{"compound": "cluster of 5 antimony atoms on hydroxylated monoclinic HfO2(-111) with terminal and bridging OH densities of 2.3 and 2.3 per nm²", "system": "lowest-energy 3D or upright configuration", "method": "r2SCAN+rVV10", "shortest Sb-Sb distance in the cluster [Å]": 2.82, "shortest adsorbate–H(surface) distance [Å]": 2.90, "overall charge state of the cluster from Bader charge analysis [e]": 0.15, "μ_spin(cluster), Hirshfeld [Bohr magnetons]": 0.9, "E_adh (vs. isolated cluster at its as-adsorbed geometry, positive if bound) [eV]": 1.16}
{"compound": "Sb_2 on Ru(0001) with 1 ML of H in fcc hollows", "system": "most favorable lying-down configuration", "method": "r2SCAN+rVV10", "shortest Sb-Sb distance in the cluster [Å]": 3.04, "shortest adsorbate–Ru(surface) distance [Å]": 2.62, "overall charge state of the cluster from Bader charge analysis [e]": 0.63, "μ_spin(cluster), Hirshfeld [Bohr magnetons]": 0.0, "E_adh (vs. isolated cluster at its as-adsorbed geometry, positive if bound) [eV]": 4.86}
{"compound": "Sb_4 on clean MgO(100)", "system": "lowest-energy 3D or upright configuration", "method": "r2SCAN+rVV10", "shortest Sb-Sb distance in the cluster [Å]": 2.82, "shortest adsorbate–O(surface) distance [Å]": 3.22, "overall charge state of the cluster from Bader charge analysis [e]": -0.05, "μ_spin(cluster), Hirshfeld [Bohr magnetons]": 0.0, "E_adh (vs. isolated cluster at its as-adsorbed geometry, positive if bound) [eV]": 0.74}
{"compound": "Sb_6 on W(110)-(2×1)-O (0.5 ML, threefold hollow sites)", "system": "lowest-energy 3D or upright configuration", "method": "r2SCAN+rVV10", "shortest Sb-Sb distance in the cluster [Å]": 2.81, "shortest adsorbate–W(surface) distance [Å]": 2.82, "overall charge state of the cluster from Bader charge analysis [e]": 0.15, "μ_spin(cluster), Hirshfeld [Bohr magnetons]": 0.0, "E_adh (vs. isolated cluster at its as-adsorbed geometry, positive if bound) [eV]": 7.22}
{"compound": "Sb2 adsorbed on clean wurtzite ZnO(10-10)", "system": "most favorable lying-down configuration", "method": "r2SCAN+rVV10", "shortest Sb-Sb distance in the cluster [Å]": 2.74, "shortest adsorbate–O(surface) distance [Å]": 2.10, "overall charge state of the cluster from Bader charge analysis [e]": 0.71, "μ_spin(cluster), Hirshfeld [Bohr magnetons]": 0.0, "E_adh (vs. isolated cluster at its as-adsorbed geometry, positive if bound) [eV]": 2.69}